Computed values

- Ru2GeSi in P21, (100) surface, 4.8 Å film: PBE workfunction 4.5 eV
- TiIrSi₂ (titanium iridium silicide) in P2₁/m, (010) slab, 4.0 Å thick film: PBEsol workfunction 4.9 eV
- ThFe₂CSi (100) in Cmcm, 3.9 Å thick film: r2SCAN+rVV10 workfunction 4.1 eV
- germanium carbide (GeC) in R-3m, (11-20) slab, 6.5 Å thick film: LDA workfunction 4.9 eV
- ZnSiCS in R3m, 2D slab, 2 layers thick: vdW-DF-C09 (remark: doubtful) workfunction 3.8 eV
- ordered Hf₀.₂₅Ti₀.₇₅ (100) in Imm2, 4.5 Å thick film: PBEsol workfunction 3.4 eV
- TaNbN2 in Imm2, (100) surface, 4.4 Å film: LDA workfunction 4.2 eV
- ordered Zr₀.₅Ti₀.₅Si (100) in Pmn2₁, 3.7 Å thick film: LDA workfunction 4.3 eV